- hydrogenated amorphous silicon, with 10% H (modelled as H12Si108), one Kr atom, at one cell's lowest site, centred 2.32 Å from the nearest atom of the undisturbed glass, closest contact Kr to H 2.53 Å, at rest: r2SCAN+rVV10 (remark: a learned potential made the glass) net atomic charge on Kr (Bader) -0.02 e, greatest distance moved by any atom of the glass 0.23 Å, deformation energy of the glass 0.13 eV